Simulation summary

orthorhombic MoAg in Cmmm, -2% [001] uniaxial strain by DFT-PBEsol => lattice constant a 3.753 Å, lattice constant b 3.752 Å, lattice constant c 4.413 Å, density 10.89 g/cm³, mean distance to the nearest neighbour 2.654 Å, shortest distance from Ag to its first shell of neighbours 2.654 Å
monoclinic W$_4$S$_3$Se$_5$ in Cm, (100) biaxial strain, ε = +0.75% by PBE+D3(BJ) => lattice constant a 25.66 Å, lattice constant b 3.256 Å, lattice constant c 5.637 Å, density 8.863 g/cm³, mean distance to the nearest neighbour 2.466 Å, shortest distance from Se to its first shell of neighbours 2.533 Å
orthorhombic BaSrHf₂O₆ in Pmm2, no. 25 by DFT-PBE => lattice constant a 4.179 Å, lattice constant b 8.358 Å, lattice constant c 4.179 Å, density 7.710 g/cm³, mean distance to the nearest neighbour 2.252 Å, shortest distance from Sr to its first shell of neighbours 2.907 Å
W2MoN3 in R3, -0.8% biaxial strain in the (0001) plane by DFT-PBEsol => lattice constant a 4.982 Å, lattice constant c 19.14 Å, density 12.24 g/cm³, mean distance to the nearest neighbour 1.984 Å, shortest distance from W to its first shell of neighbours 1.978 Å, longest distance from W to its first shell of neighbours 2.064 Å
Ni4SiGe3 in Pm, at 3 GPa by DFT-PBEsol => lattice constant a 5.223 Å, lattice constant b 3.424 Å, lattice constant c 5.629 Å, density 7.930 g/cm³, mean distance to the nearest neighbour 2.300 Å, shortest distance from Ni to its first shell of neighbours 2.253 Å
cubic double perovskite Ba$_2$BiTaO$_6$ by DFT-PBEsol => lattice constant a 8.570 Å, density 8.025 g/cm³, mean distance to the nearest neighbour 2.224 Å, shortest distance from O to its first shell of neighbours 1.981 Å, longest distance from O to its first shell of neighbours 1.981 Å
hafnium silicon telluride, 2D sheet by DFT-r2SCAN => lattice constant a 3.648 Å, mean distance to the nearest neighbour 2.763 Å, height between the outermost atoms 6.970 Å, shortest distance from Hf to its first shell of neighbours 2.776 Å, longest distance from Hf to its first shell of neighbours 2.931 Å
Pd2Co3 in R-3m, +1.6% biaxial strain in the (001) plane by DFT-PBEsol => lattice constant a 2.651 Å, lattice constant c 30.96 Å, density 10.30 g/cm³, mean distance to the nearest neighbour 2.516 Å, shortest distance from Co to its first shell of neighbours 2.394 Å, longest distance from Co to its first shell of neighbours 2.651 Å
MnGeN2 in P3m1 by DFT-PBE (remark: not the ground state) => lattice constant a 3.043 Å, lattice constant c 5.635 Å, density 5.718 g/cm³, mean distance to the nearest neighbour 1.919 Å, shortest distance from N to its first shell of neighbours 1.907 Å, longest distance from N to its first shell of neighbours 2.120 Å; vs experiment: MnGeN2 (MgGeN2 type, orthorhombic, Pna21): density 5.15 g/cm³ (hydrostatic displacement in CCl4)
trigonal ZnSiSb$_2$ in P3m1, +1.2% [0001] uniaxial strain by DFT-PBE => lattice constant a 4.308 Å, lattice constant c 7.178 Å, density 4.849 g/cm³, mean distance to the nearest neighbour 2.621 Å, shortest distance from Si to its first shell of neighbours 2.592 Å, longest distance from Si to its first shell of neighbours 2.721 Å
Nb$_7$Co$_6$ μ phase, (0001) biaxial strain, ε = -2% by DFT-PBEsol => lattice constant a 4.817 Å, lattice constant c 26.20 Å, density 9.501 g/cm³, mean distance to the nearest neighbour 2.509 Å, shortest distance from Nb to its first shell of neighbours 2.497 Å, longest distance from Nb to its first shell of neighbours 3.079 Å
trigonal AgGaSeTe in P3m1, -2.4% [0001] uniaxial strain by DFT-PBEsol => lattice constant a 3.878 Å, lattice constant c 6.711 Å, density 7.298 g/cm³, mean distance to the nearest neighbour 2.752 Å, shortest distance from Ag to its first shell of neighbours 2.786 Å, longest distance from Ag to its first shell of neighbours 3.135 Å
hexagonal CaZrIr$_6$Si$_4$ in P6/mmm by DFT-PBE => lattice constant a 5.500 Å, lattice constant c 7.415 Å, density 11.94 g/cm³, mean distance to the nearest neighbour 2.551 Å, shortest distance from Si to its first shell of neighbours 2.416 Å, longest distance from Si to its first shell of neighbours 2.466 Å
diantimony trisulfide, 2D sheet, uniaxial strain ε$_{yy}$ = +2%, y in-plane and ⊥ shortest lattice vector by DFT-PBEsol => lattice constant a 3.789 Å, lattice constant b 10.92 Å, mean distance to the nearest neighbour 2.498 Å, height between the outermost atoms 4.866 Å, shortest distance from Sb to its first shell of neighbours 2.426 Å, longest distance from Sb to its first shell of neighbours 2.885 Å
Na3Li2F5 in R-3m, +4.5% uniaxial strain along [0001] by DFT-PBEsol => lattice constant a 3.064 Å, lattice constant c 40.09 Å, density 2.719 g/cm³, mean distance to the nearest neighbour 2.186 Å, shortest distance from Li to its first shell of neighbours 2.120 Å, longest distance from Li to its first shell of neighbours 2.120 Å
Pb2SSe in P4/mmm, +1% uniaxial strain along [001] by DFT-PBEsol => lattice constant a 4.244 Å, lattice constant c 6.062 Å, density 7.992 g/cm³, mean distance to the nearest neighbour 3.001 Å, shortest distance from S to its first shell of neighbours 3.001 Å, longest distance from S to its first shell of neighbours 3.031 Å